Computed values

Q: What does PBE0-D3(BJ)//ωB97X-D3(BJ) give for the gas-phase DEA channel SiH(SiH3)2 + e⁻ → SiH3SiH + SiH3⁻ (remark: not checked against measurements)?
A: The thermochemical threshold at 0 K is 1.42 eV.

Task: estimate the B2GP-PLYP-D3(BJ)//ωB97X-D3(BJ) result for the gas-phase dissociative electron attachment e⁻ + Se(SiMe3)Cl → Se(SiMe3) + Cl⁻ (remark: not checked against measurements).
Answer: thermochemical threshold at 0 K -0.94 eV

Task: estimate the ωB97M-V//ωB97X-D3(BJ) result for the gas-phase dissociative electron attachment e⁻ + Rh(C4H6) → Rh⁻ + 1,3-C4H6 (ligand: butadiene) (remark: not checked against measurements; an atom's spin-orbit lowering may be too small).
Answer: thermochemical threshold at 0 K 1.09 eV

Q: What does ωB97M-V//ωB97X-D3(BJ) give for the gas-phase dissociative electron attachment e⁻ + SiMe2(NH2)2 → SiMe2(NH2)⁻ + NH2 (remark: not checked against measurements)?
A: The thermochemical threshold at 0 K is 3.92 eV.

Task: estimate the ωB97M-V//ωB97X-D3(BJ) result for the gas-phase dissociative electron attachment e⁻ + PtCl(CO) → Pt(CO) + Cl⁻ (remark: not checked against measurements; includes a large, rough spin-orbit shift).
Answer: thermochemical threshold at 0 K -0.27 eV

Q: What does ωB97M-V//ωB97X-D3(BJ) give for the gas-phase ion-pair formation e⁻ + CoF2(OH) → CoF2⁺ + OH⁻ + e⁻ (remark: not checked against measurements)?
A: The thermochemical threshold at 0 K is 11.55 eV.

Q: What does ωB97M-V//ωB97X-D3(BJ) give for the gas-phase ion-pair formation e⁻ + Si(NMe2)2 → Si(NMe2)⁺ + NMe2⁻ + e⁻ (remark: not checked against measurements)?
A: The thermochemical threshold at 0 K is 9.36 eV.

Q: What does B2GP-PLYP-D3(BJ)//ωB97X-D3(BJ) give for the gas-phase dissociative electron attachment e⁻ + InMe2(nPr) → InMe2 + nPr⁻ (remark: not checked against measurements)?
A: The thermochemical threshold at 0 K is 2.62 eV.

Q: What does PBE0-D3(BJ)//ωB97X-D3(BJ) give for the gas-phase dissociative ionization e⁻ + CF3C≡CF → C3F3 + F⁺ + 2 e⁻ (parent molecule: tetrafluoropropyne)?
A: The thermochemical threshold at 0 K is 22.12 eV.

Task: estimate the CCSD(T)//ωB97X-D3(BJ) result for the gas-phase ion-pair formation e⁻ + Mg(NHMe)2 → Mg(NHMe)⁻ + NHMe⁺ (rearranged) + e⁻ (remark: not checked against measurements).
Answer: thermochemical threshold at 0 K 8.08 eV

Task: estimate the ωB97M-V//ωB97X-D3(BJ) result for the gas-phase ion-pair formation e⁻ + 2-C4F6 → CF3CCCF2⁺ + F⁻ + e⁻ (parent molecule: hexafluoro-2-butyne) (remark: not checked against measurements).
Answer: thermochemical threshold at 0 K 10.14 eV

Q: What does CCSD(T)//ωB97X-D3(BJ) give for gas-phase negative ion formation via e⁻ + SnOCl → SnO⁻ + Cl (remark: not checked against measurements)?
A: The thermochemical threshold at 0 K is 1.06 eV.

Q: What does PBE0-D3(BJ)//ωB97X-D3(BJ) give for the gas-phase dissociative ionization e⁻ + Si(vinyl)Cl → Si(vinyl) + Cl⁺ + 2 e⁻ (remark: not checked against measurements)?
A: The thermochemical threshold at 0 K is 17.43 eV.

Task: estimate the CCSD(T)//ωB97X-D3(BJ) result for the gas-phase dissociative electron attachment e⁻ + TeCl(OiPr) → TeCl⁻ + OiPr (remark: not checked against measurements).
Answer: thermochemical threshold at 0 K 0.09 eV

Q: What does PBE0-D3(BJ)//ωB97X-D3(BJ) give for the reaction SiHFClBr(g) + e⁻ → SiHClBr(g) + F⁻(g) (remark: not checked against measurements)?
A: The thermochemical threshold at 0 K is 3.08 eV.

Q: What does PBE0-D3(BJ)//ωB97X-D3(BJ) give for the gas-phase dissociative electron attachment e⁻ + GeH2MeCl → GeH2Cl + CH3⁻ (remark: not checked against measurements)?
A: The thermochemical threshold at 0 K is 3.37 eV.

Q: What does r2SCAN-D4//ωB97X-D3(BJ) give for the gas-phase dissociative electron attachment e⁻ + SnHEt → SnH + C2H5⁻ (remark: not checked against measurements)?
A: The thermochemical threshold at 0 K is 2.33 eV.

Q: What does r2SCAN-D4//ωB97X-D3(BJ) give for the gas-phase dissociative electron attachment e⁻ + VCl3I → VCl3 + I⁻ (remark: not checked against measurements)?
A: The thermochemical threshold at 0 K is -0.89 eV.

Q: What does B2GP-PLYP-D3(BJ)//ωB97X-D3(BJ) give for the gas-phase dissociative electron attachment e⁻ + GaCl(PH3) → GaCl⁻ + PH3 (remark: not checked against measurements)?
A: The thermochemical threshold at 0 K is 0.01 eV.

Task: estimate the B2GP-PLYP-D3(BJ)//ωB97X-D3(BJ) result for the gas-phase dissociative ionization e⁻ + NbF2Cl2 → NbFCl2⁺ + F + 2 e⁻ (remark: not checked against measurements).
Answer: thermochemical threshold at 0 K 13.70 eV

Q: What does r2SCAN-D4//ωB97X-D3(BJ) give for the gas-phase ion-pair formation e⁻ + MnBr(CO) → MnBr⁻ + CO⁺ + e⁻ (remark: not checked against measurements)?
A: The thermochemical threshold at 0 K is 13.62 eV.

Q: What does B2GP-PLYP-D3(BJ)//ωB97X-D3(BJ) give for the gas-phase dissociative electron attachment e⁻ + InH3(C2H4) → InH3⁻ + C2H4 (remark: not checked against measurements)?
A: The thermochemical threshold at 0 K is -0.12 eV.

Task: estimate the B2GP-PLYP-D3(BJ)//ωB97X-D3(BJ) result for the gas-phase dissociative electron attachment e⁻ + As(SiMe3)Cl2 → AsCl2⁻ + SiMe3 (remark: not checked against measurements; a ground state's spin is unsure).
Answer: thermochemical threshold at 0 K 1.07 eV

Q: What does B2GP-PLYP-D3(BJ)//ωB97X-D3(BJ) give for the gas-phase dissociative electron attachment e⁻ + GeCl3(OMe) → GeCl3⁻ + OCH3 (remark: not checked against measurements)?
A: The thermochemical threshold at 0 K is -0.11 eV.

Task: estimate the CCSD(T)//ωB97X-D3(BJ) result for the gas-phase ion-pair formation e⁻ + InMeI → InMe⁺ + I⁻ + e⁻ (remark: not checked against measurements).
Answer: thermochemical threshold at 0 K 6.04 eV

Task: estimate the B2GP-PLYP-D3(BJ)//ωB97X-D3(BJ) result for the electron-induced loss of a singly charged iodine cation from gas-phase SiI3 leaving neutral SiI2 and 2 free electrons (remark: not checked against measurements).
Answer: thermochemical threshold at 0 K 11.89 eV

Task: estimate the PBE0-D3(BJ)//ωB97X-D3(BJ) result for the dissociative (e,2e) ionization of gas-phase IrF2(OH) to OH⁺ and neutral IrF2 (remark: not checked against measurements).
Answer: thermochemical threshold at 0 K 15.55 eV

Task: estimate the PBE0-D3(BJ)//ωB97X-D3(BJ) result for the gas-phase dissociative electron attachment e⁻ + AlMe2(OH) → AlMe(OH)⁻ + CH3 (remark: not checked against measurements).
Answer: thermochemical threshold at 0 K 2.42 eV

Q: What does ωB97M-V//ωB97X-D3(BJ) give for the gas-phase dissociative electron attachment e⁻ + ZrCl3(StBu) → ZrCl2(StBu)⁻ (rearranged) + Cl (remark: not checked against measurements; a ground state's spin is unsure)?
A: The thermochemical threshold at 0 K is 3.57 eV.

Q: What does PBE0-D3(BJ)//ωB97X-D3(BJ) give for the gas-phase ion-pair formation e⁻ + CuCp2 → CuCp⁺ + Cp⁻ + e⁻ (remark: not checked against measurements)?
A: The thermochemical threshold at 0 K is 7.79 eV.

Q: What does PBE0-D3(BJ)//ωB97X-D3(BJ) give for the gas-phase dissociative electron attachment e⁻ + SiCl(NMe2)2 → Si(NMe2)2 + Cl⁻ (remark: not checked against measurements)?
A: The thermochemical threshold at 0 K is -0.47 eV.

Task: estimate the B2GP-PLYP-D3(BJ)//ωB97X-D3(BJ) result for the gas-phase dissociative ionization e⁻ + InMe(SiH3) → In(SiH3) + CH3⁺ + 2 e⁻ (remark: not checked against measurements).
Answer: thermochemical threshold at 0 K 10.94 eV